First-principles data

Crystal, Symmetry, Method, Frequency of the lowest Γ-point optical mode (negative values denote imaginary frequencies) [cm-1]
BSi2As, "I-42d, #122", hybrid DFT (HSE06), 157.3